Within transition-state theory on ωB97M-V//r2SCAN+rVV10, the reaction CHO2* + H* → HCOOH at a full inhibitor layer of HCOOH (bound by HCOOH + OH* → CHO2* + H2O; 4.5 per nm²) on amorphous Al$_{2}$O$_{3}$ with 7.2×10¹⁴ OH/cm² (simulation cell cross-section 1.11 nm²) (remark: r2SCAN+rVV10 missed its lab check on layers' densities and losses; one patch of a glass that a learned potential made; other bonds change too; the loss may only thin the layer; the slab has a lower form) is found to have a common logarithm of the net per-site reaction rate in s⁻¹ at 150 °C, competition from other reactions ignored of 0.1, a common logarithm of the net per-site reaction rate in s⁻¹ at 250 °C, competition from other reactions ignored of 2.8, a common logarithm of the net per-site reaction rate in s⁻¹ at 350 °C, competition from other reactions ignored of 4.5 and a common logarithm of the net per-site reaction rate in s⁻¹ at 450 °C, competition from other reactions ignored of 5.7.
pyridine adsorbed on α-quartz SiO2(0001) with 9.7 geminal silanols per nm² (coverage 0.70 per nm², intact) was studied in r2SCAN+rVV10, where its adsorption-induced deformation energy of the surface equals 0.33 eV, its adsorbate contribution to the deformation energy equals 0.01 eV, its interaction energy of the strained adsorbate and surface in the distortion/interaction analysis equals -1.02 eV and its nonlocal vdW term of the adsorption energy equals -0.24 eV.
Within r²SCAN, an O atom (bonded to 1 In and 3 Zn; 2.94 Å from the defect) (the lower in shift of 2 such) at an O vacancy (charge 0; the missing O was bonded to 1 In and 4 Zn; nearest metals Zn at 1.7 Å, Zn at 1.7 Å, In at 2.3 Å, Zn at 2.3 Å and Zn at 2.4 Å) in amorphous In-Zn-O with In:Zn = 1:5 (remark: not checked against measurements; a learned potential made the glass; it may ionize in a larger cell; with the core hole its sign may differ) is found to have an initial-state contribution to the O 1s binding energy shift from the average over O atoms in the defect-free film of -0.01 eV and an initial-state contribution to the O 1s binding energy shift, referenced to the same atom with no defect present of -0.30 eV.
The 7 non-hydroxyl O atoms (those within 4 Å of the defect) at interstitial H (charge -1; as a hydroxyl; nearest metals Zn at 2.5 Å, Zn at 2.5 Å, Zn at 2.7 Å, Zn at 3.2 Å and Zn at 3.6 Å) in a-InGaZnO$_{4}$ at a low density of 5.53 g/cm³ was studied in r²SCAN (remark: not checked against measurements; a learned potential made the glass; it may ionize in a larger cell; metals trap two of the electrons, and in HSE06 such forms are almost never as stable as charge +1; includes a lasting rearrangement of the glass; without the cell's charged background, about 0.2 eV higher per unit of positive charge), where its initial-state contribution to the mean oxygen 1s binding-energy shift from the same atoms in the absence of the defect equals -0.12 eV.
C in an interstitial position next to H in an interstitial position in diamond cubic Si (charge 0, spin 1/2, about C1 symmetry, nucleus: Si with 1 C at 1.91 Å and 3 Si at 2.32 to 2.44 Å, 2.77 Å from the atom with the most spin) was studied in PBEsol on HSE06 geometries, where its Voronoi spin population of the atom equals 0.022 electrons.
Within LDA, a rutile TiO$_{2}$ supercell (8 formula units) with 1 C substituting for Ti (stress-free, space group Cm, the ideal rutile cell's axes a ≤ b, single domain at 0 K and fixed strain) (remark: the same calculation in r2SCAN+rVV10 missed its lab check; the cell is polar, so this may be a frozen ferroelectric's response; undoped rutile TiO2 comes out much too soft) is found to have a lowest principal static dielectric constant of 51.9, a median eigenvalue of the static permittivity tensor ε$_{s}$ of 72.0 and a static dielectric constant κ along the highest-permittivity principal axis of 87.6.
Within HISS, Ge on N's site in beta-Si3N4 (P63/m) (on the N site with 3 Si neighbours at a mean 1.74 Å, net spin 1 μB at charge 0 and 0 μB at charge -1, in a metastable form at charge 0) (remark: one charge is never the lowest (negative U); it has rearranged away from the named sites; one vibration describes it poorly; such values missed their lab check) is found to have a mean number of phonons emitted (Huang–Rhys factor) on relaxing in charge state 0 from the charge -1 geometry of 65, an effective phonon energy at charge 0, 0/-1 configuration coordinate of 16 meV, a mean number of phonons emitted (Huang–Rhys factor) on relaxing in charge state -1 from the charge 0 geometry of 65, an effective phonon energy at charge -1, 0/-1 configuration coordinate of 18 meV, an emission linewidth at 0 K for electron capture by the 0 charge state of 0.47 eV and an emission linewidth at 0 K for hole capture by the -1 charge state of 0.45 eV.
oxidative attack of HO$_{2}$⁻ on the Ge–H bond of the germanium model cluster GeH(GeH$_{3}$)$_{2}$-H in water (no further explicit waters, etchant at 1 mol/L, one-step oxidation) was studied in LC-ωPBE-D3(BJ)/SMD//B3LYP-D4 (remark: this method missed its lab check; the change with temperature is unreliable; B3LYP-D4 and ωB97M-V disagree, so the saddle may be misplaced; with so few waters the separated reactants lie too high, so the etchant seems too reactive; ωB97M-V's barriers for Ge and SiGe are far above those from measured etch rates), where its common logarithm of the transition-state theory (TST) rate per bond per second in 1 molar etchant at 80 °C equals -8.0.
Within r2SCAN+rVV10, the reaction H* + H* → H2(g) (recombinative desorption) at the two atoms of one dimer (Ge-H and Ge-H) on otherwise clean Ge(001)-2×1, strained by +1.5% in its plane (2.64 nm² cell) (remark: this method missed its lab check on barriers) is found to have an activation energy barrier (E$_{a}$) of 1.95 eV and a ΔE‡_rev (adsorbed products) of 0.76 eV.
Within one-shot HSE06 on r2SCAN+rVV10 orbitals and geometries, a free-standing (101) film of 8 cation layers cut from polar orthorhombic (Pca21) HfO2 (polar axis c, with 4 H2O taken up on each face per 36 Å² cell) (remark: not checked against measurements; it may have no barrier to the lower form; some molecules are loosely bound and turn easily; sensitive to the arrangement of H; only metastable; the k-mesh can miss a band edge) is found to have an ionisation energy of the positively polarised face of 5.41 eV, an ionisation energy at the polarisation's negative face of 7.66 eV, an E$_{ea}$ (positively polarised face) of 1.06 eV, a P− surface electron affinity of 3.31 eV and a calculated energy gap (counting any surface states) of 4.35 eV.
Within RPBE, tetragonal WSi$_{2}$ (I4/mmm) (C11b structure, uniaxial compression along [110], all other stress components relaxed) is found to have a true compressive stress at 0.8% compression of 3.60 GPa, a true compressive stress at 2% compression of 9.32 GPa, a true compressive stress at 4% compression of 19.7 GPa, a true compressive stress at 6% compression of 31.1 GPa, a true compressive stress at 8% compression of 43.3 GPa and a true compressive stress at 10% compression of 56.1 GPa.
Off-center Cl on Mo's site in Al8Mo3 (C2/m) (the 2a Mo site, cell with β = 101°) was studied in RPBE + defect scattering theory (remark: not checked against measurements; only the initial slope, as a whole at.% may add far less; may not be converged with the cell's size), where its average residual resistivity per at.% over crystal directions, dilute limit equals 4350 μΩ cm per at.%.
Within optB88-vdW//rev-vdW-DF2, the reaction CHCHCH* → CHCHC* + H* on N/Ti-terminated TiN(100) (remark: not checked against measurements) is found to have a surface reaction energy ΔE, each adsorbate in its own cell of 0.78 eV.
H$_{2}$O + SiH(SiH$_{3}$)$_{2}$(SiH$_{2}$OH) → SiH$_{2}$(OH)$_{2}$ + SiH$_{2}$(SiH$_{3}$)$_{2}$ (in water) (undissociated species, c = 1 mol/L, pure H2O as implicit solvent only) was studied in DLPNO-CCSD(T)/CBS//B3LYP-D4 plus ωB97M-V/SMD solvation (remark: checked against only a few measurements), where its Δ$_{r}$G(25 °C) equals -104.7 kJ/mol.
Within r2SCAN-D4//ωB97X-D3(BJ), the gas-phase electron-impact dissociative ionization ZrF$_{4}$(C$_{2}$H$_{4}$) + e⁻ → F⁺ + ZrF$_{3}$(C$_{2}$H$_{4}$) + 2e⁻ (remark: not checked against measurements) is found to have a thermochemical reaction threshold ΔE(0 K) of 23.37 eV.
A free-standing 1.72 nm diameter [110] nanowire of cubic Pt (Fm$\bar{3}$m) (temperature 300 K, axial current flow, 43 atoms in the 1D unit cell) was studied in r2SCAN on rescaled PBEsol geometries (remark: not checked against measurements; the k-mesh may miscount a channel), where its ballistic conductance G$_{b}$ equals 40.0 G₀, its ballistic conductance per unit area equals 1.31 ×10¹⁵ S/m², its ballistic conductance per unit area relative to bulk equals 0.645 and its σ/σ$_{bulk}$ (same constant τ) equals 0.445.
interfacial H in the Mo(110)/SiO$_{2}$(0001) coincidence interface (crystalline SiO$_{2}$, α-quartz structure, O-terminated) (solute on an Mo site 1.4 Å from the interface, one per 1.19 nm², 17:6 cell match, 4.7° rotation, SiO$_{2}$ strain -0.9% and -4.3%) was studied in r²SCAN (remark: not checked against measurements; an idealized interface, with no sites tried inside the SiO2; the partner has distorted; the solute relaxes over 1 Å off that site), where its energy change on moving the solute from an interstitial site in bulk Mo to the segregation site equals -0.43 eV.
Within r2SCAN+rVV10, aniline adsorbed on clean Rh(111) (not dissociated, surface concentration 1.01E14 cm-2) (remark: this method missed its lab check) is found to have an electronic adsorption energy ΔE$_{ads}$, exothermic negative of -3.31 eV.
Randomly placed Y atoms on Al sites in cubic Al$_{2}$Y (Fd$\bar{3}$m) (concentration 9% on the aluminum sublattice, 5.9 per 100 sites overall) was studied in r2SCAN on PBEsol geometries, where its DOS at E$_{F}$ equals 0.53 states/(eV atom).
the gas-phase reaction Ti(iPr)Cl3 → TiCl3 + iPr was studied in ωB97M(2)//PBE0-D3(BJ), where its bond dissociation enthalpy (BDE) at 298 K equals 206.3 kJ/mol.
Within r²SCAN, rhombohedral LiNbO$_{3}$ (R3c) (LiNbO$_{3}$ structure, (0001) biaxial tension, equal in-plane strains, zero out-of-plane normal stress) (remark: not checked against measurements; in r2SCAN an instability sets in before the peak) is found to have a theoretical strength σ$_{th}$ under biaxial loading (first maximum of true stress vs. strain) of 11.9 GPa, a nominal equibiaxial strain at the stress maximum of 10 % and an ideal biaxial strength normalised to the biaxial modulus (σ$_{max}$/M) of 0.052.
Within GGA-PBEsol, tetragonal (P42/nmc) Hf$_{0.5}$Zr$_{0.5}$O$_{2}$ doped with 6.25 at.% Si (cation basis) (on a (111) polar-phase template at +2% epitaxial strain, in its own energetically favored orientation, one Hf$_{15}$Zr$_{15}$Si$_{2}$O$_{64}$ quasirandom configuration) (remark: the same calculation in r2SCAN+rVV10 missed its lab check; the tetragonal cell is distorted, and is tetragonal only on average) is found to have a total energy referenced to the monoclinic film of -27.0 meV per formula unit.
C at the O position in periclase (MgO) (-2 charge state, excluding phonon scattering by free carriers) was studied in r2SCAN + T-matrix and Boltzmann transport (remark: this method missed its lab check on dopants that give free carriers; the defect's scattering is probably a little low), where its lattice thermal conductivity at 300 K for a defect concentration of 1 × 10¹⁷ cm⁻³ equals 53.8 W/mK, its κ$_{lat}$(300 K) at a defect concentration of 1×10¹⁸ cm⁻³ equals 53.7 W/mK, its κ$_{ph}$ (T = 300 K, n$_{def}$ = 1 × 10¹⁹ cm⁻³) equals 52.7 W/mK, its κ$_{ph}$ (T = 300 K, N$_{def}$ = 1 × 10²⁰ cm⁻³) equals 46.0 W/mK and its κ$_{lat}$(300 K) at a defect concentration of 1×10²¹ cm⁻³ equals 29.7 W/mK.
Within optB88-vdW//rev-vdW-DF2, the splitting of surface-bound MoH into surface-bound Mo and H atoms on (10$\bar{1}$1)-oriented, Si-terminated hexagonal MoSi$_{2}$ (remark: this method puts whole depositions too far uphill) is found to have a surface reaction energy ΔE, each adsorbate in its own cell of -0.26 eV.
Within binary-encounter-Bethe (BEB) theory on Hartree-Fock orbitals with an ωB97M-V threshold, gaseous Si(NMe2)2(OEt) (name: bis(dimethylamido)(ethoxo)silicon) (remark: not checked against measurements) is found to have a total electron-impact ionization cross section Q$_{ion}$(50 eV) of 23.2 Å², a total electron-impact ionization cross section Q$_{ion}$(70 eV) of 24.9 Å², a total electron-impact ionization cross section Q$_{ion}$(100 eV) of 24.4 Å², a total electron-impact ionization cross section Q$_{ion}$(200 eV) of 19.6 Å², a total electron-impact ionization cross section Q$_{ion}$(500 eV) of 11.5 Å² and a total electron-impact ionization cross section Q$_{ion}$(1000 eV) of 7.00 Å².
Within transition-state theory on optB88-vdW//r2SCAN+rVV10, the reaction Hf(MeCp)2Me(OMe) → C14H19HfO* + H* (by C-H scission; Hf(MeCp)2Me(OMe) = methoxo(methyl)bis(methylcyclopentadienyl)hafnium) at a full inhibitor layer of ethanol (bound by EtOH → C2H5O* + ½ H2; 5.7 per nm²) on bare Ru(0001) (1.57 nm² cell, gas at 10 Pa) (remark: not checked against measurements; an unconfirmed saddle; assumes that the H is carried off; with estimated vibrations) is found to have a common logarithm of the net per-site reaction rate in s⁻¹ at 150 °C, competition from other reactions ignored of -14.5, a common logarithm of the net per-site reaction rate in s⁻¹ at 250 °C, competition from other reactions ignored of -12.6 and a common logarithm of the net per-site reaction rate in s⁻¹ at 350 °C, competition from other reactions ignored of -11.3.
polar orthorhombic (Pca21) HfO$_{2}$ with C on 3.12% of the cation sites (fully relaxed, one Hf$_{31}$CO$_{64}$ special quasirandom structure (SQS), single-domain, x_1 along the long axis and x_3 along P, with P referenced to fluorite) was studied in LDA (remark: not checked against measurements), where its elastic stiffness C$_{44}$ equals 88 GPa, its elastic stiffness C$_{55}$ equals 93 GPa and its elastic stiffness C$_{66}$ equals 130 GPa.
A Zn atom (neighbours O at 1.97, 2.02 and 2.06 Å; H at 1.62 Å; nearest metal Zn at 2.69 Å; 1.62 Å from the defect) at interstitial H (charge -1; as H on metal; nearest metals Zn at 1.6 Å, Zn at 1.7 Å, Zn at 3.2 Å, Zn at 3.2 Å and Zn at 3.2 Å) in amorphous Ga-Zn-O with Ga:Zn = 1:5 was studied in r2SCAN ΔSCF (remark: not checked against measurements; a learned potential made the glass; usually not the lowest form at this charge; without the cell's charged background, about 0.2 eV higher per unit of positive charge), where its ΔBE(Zn 2p) relative to the Zn mean in the defect-free film equals 0.37 eV.
Within LAK on r2SCAN geometries, an O atom (bonded to 2 In, 1 Ga and 1 Zn; 3.96 Å from the defect) at interstitial H (charge -1; as a hydroxyl; nearest metals Zn at 2.4 Å, Zn at 2.5 Å, In at 2.6 Å, In at 2.8 Å and In at 3.0 Å) in amorphous oxide with a metal composition of In:Ga:Zn = 2:1:1 (remark: such values missed their lab check; a learned potential made the glass; metals trap two of the electrons, and in HSE06 such forms are almost never as stable as charge +1) is found to have a C_Q(¹⁷O) of 1.49 MHz.
Within HSE, H at the Si position in FeSi-type RuSi (remark: an unsure finite-size correction; may be too deep; a less sure level; a charge may not be stable; this method missed its lab check on levels) is found to have a zero-phonon line for electron capture in charge state -2 of 0.50 eV, a Franck–Condon shift for electron capture at charge -2 of 0.07 eV, a free-to-bound emission peak (radiative electron capture, initial q = -2) of 0.43 eV and an emission linewidth at 300 K for electron capture by the -2 charge state of 0.14 eV.
Within HSE06-D3(BJ), the band of the Hf-Cl stretch of Cl bonded to Hf (one mode per cell) at the reacting site after the step N-H* + HfCl4 → N-HfCl3* + HCl on AlN(10$\bar{1}$0) with 1 ML NH$_{2}$ atop surface Al and 1 ML H atop surface N (one per site) (supercell cross-section 0.9 nm²) (remark: the product may have lower forms; less sure, as it couples to atoms that were held) is found to have a harmonic frequency ω of 359 1/cm.
A Zn atom (bonded to 4 O; 2.54 Å from the defect) at an O vacancy (charge +2; the missing O was bonded to 1 In and 3 Zn; nearest metals Zn at 1.9 Å, Zn at 2.1 Å, In at 2.2 Å, Zn at 2.5 Å and Zn at 3.6 Å) in amorphous oxide with a metal composition of In:Ga:Zn = 1:1:4 was studied in r²SCAN (remark: such values missed their lab check; a learned potential made the glass), where its ⁶⁷Zn quadrupolar coupling constant C_Q equals 28.6 MHz and its quadrupolar asymmetry parameter η$_{Q}$ equals 0.31.